Rh2AuGa2 (P4/mbm) by DFT-r2SCAN => field gradient Vzz (Rh) -5.47 ×10²¹ V/m², field gradient's asymmetry (Rh) 0.26, field gradient Vzz (Ga) -3.96 ×10²¹ V/m², field gradient's asymmetry (Ga) 0.46, quadrupole coupling size (Ga) 16.4 MHz, highest NQR line (Ga) 8.48 MHz
Ta2NbB6 (P6/mmm) by DFT-r2SCAN => field gradient Vzz (Ta) 10.2 ×10²¹ V/m², field gradient's asymmetry (Ta) 0.00, quadrupole coupling size (Ta) 782 MHz, highest NQR line (Ta) 167 MHz, field gradient Vzz (Nb) 4.17 ×10²¹ V/m², field gradient's asymmetry (Nb) 0.00
La2Co5Ga4 (Fmmm) by DFT-r2SCAN => field gradient Vzz (La) -10.4 ×10²¹ V/m², field gradient's asymmetry (La) 0.61, quadrupole coupling size (La) 52.0 MHz, highest NQR line (La) 10.7 MHz, field gradient Vzz (Ga) -7.95 ×10²¹ V/m², field gradient's asymmetry (Ga) 0.67
HfTiAs2Te2 (Imm2) by DFT-r2SCAN => field gradient Vzz (Hf) -9.55 ×10²¹ V/m², field gradient's asymmetry (Hf) 0.28, quadrupole coupling size (Hf) 778 MHz, highest NQR line (Hf) 165 MHz, field gradient Vzz (Ti) -2.26 ×10²¹ V/m², field gradient's asymmetry (Ti) 0.01
Rb2Sc4O7 (P-31m) by DFT-r2SCAN => field gradient Vzz (Rb) -8.62 ×10²¹ V/m², field gradient's asymmetry (Rb) 0.00, quadrupole coupling size (Rb) 27.8 MHz, highest NQR line (Rb) 13.9 MHz
BaCeN2 (P6_3/mmc) by DFT-r2SCAN => field gradient Vzz (N) 1.03 ×10²¹ V/m², field gradient's asymmetry (N) 0.00, quadrupole coupling size (N) 0.510 MHz, highest NQR line (N) 0.382 MHz
Pd3Au12In (P4/mmm) by DFT-r2SCAN => field gradient Vzz (In) -1.56 ×10²¹ V/m², field gradient's asymmetry (In) 0.00, quadrupole coupling size (In) 29.1 MHz, highest NQR line (In) 4.85 MHz
CsNaMoS4 (P2_1/m) by r2SCAN+rVV10 => field gradient Vzz (Cs) 4.10 ×10²¹ V/m², field gradient's asymmetry (Cs) 0.90, quadrupole coupling size (Cs) 0.340 MHz, highest NQR line (Cs) 0.067 MHz, field gradient Vzz (Na) 0.52 ×10²¹ V/m², field gradient's asymmetry (Na) 0.67
Ag2Hf(PO4)2 (P-3) by DFT-r2SCAN => field gradient Vzz (Ag) -9.54 ×10²¹ V/m², field gradient's asymmetry (Ag) 0.00, field gradient Vzz (Hf) -3.90 ×10²¹ V/m², field gradient's asymmetry (Hf) 0.00, quadrupole coupling size (Hf) 317 MHz, highest NQR line (Hf) 68.0 MHz
BaHgCr2O8 (R-3) by DFT-r2SCAN => field gradient Vzz (Ba) -5.77 ×10²¹ V/m², field gradient's asymmetry (Ba) 0.00, quadrupole coupling size (Ba) 32.9 MHz, highest NQR line (Ba) 16.5 MHz, field gradient Vzz (Cr) 2.12 ×10²¹ V/m², field gradient's asymmetry (Cr) 0.00
SrRh2Cu3 (Cmcm) by DFT-r2SCAN => field gradient Vzz (Sr) -6.05 ×10²¹ V/m², field gradient's asymmetry (Sr) 0.07, quadrupole coupling size (Sr) 44.6 MHz, highest NQR line (Sr) 7.44 MHz, field gradient Vzz (Rh) 5.39 ×10²¹ V/m², field gradient's asymmetry (Rh) 0.40
Ba2LaNbO6 (P2_1/c) by DFT-r2SCAN => field gradient Vzz (Ba) -6.59 ×10²¹ V/m², field gradient's asymmetry (Ba) 0.52, quadrupole coupling size (Ba) 37.6 MHz, highest NQR line (Ba) 19.6 MHz, field gradient Vzz (La) -4.84 ×10²¹ V/m², field gradient's asymmetry (La) 0.68
Rb2NaUCl6 (P21/c) by r2SCAN+U => field gradient Vzz (Rb) -1.43 ×10²¹ V/m², field gradient's asymmetry (Rb) 0.37, quadrupole coupling size (Rb) 4.62 MHz, highest NQR line (Rb) 2.36 MHz, field gradient Vzz (Na) -0.129 ×10²¹ V/m², field gradient's asymmetry (Na) 0.68
Sn2Te2Se (R-3m) by r2SCAN+rVV10 => field gradient Vzz (Sn) 0.50 ×10²¹ V/m², field gradient's asymmetry (Sn) 0.00, field gradient Vzz (Se) -5.11 ×10²¹ V/m², field gradient's asymmetry (Se) 0.00
PdBi2 (I4/mmm) by r2SCAN+rVV10 => field gradient Vzz (Pd) -1.84 ×10²¹ V/m², field gradient's asymmetry (Pd) 0.00, quadrupole coupling size (Pd) 29.3 MHz, highest NQR line (Pd) 8.79 MHz, field gradient Vzz (Bi) 1.63 ×10²¹ V/m², field gradient's asymmetry (Bi) 0.00
NaNpTiO6 (P-31c) by DFT-r2SCAN => field gradient Vzz (Ti) 1.14 ×10²¹ V/m², field gradient's asymmetry (Ti) 0.00, quadrupole coupling size (Ti) 6.83 MHz, highest NQR line (Ti) 1.46 MHz, field gradient Vzz (O) 2.57 ×10²¹ V/m², field gradient's asymmetry (O) 0.43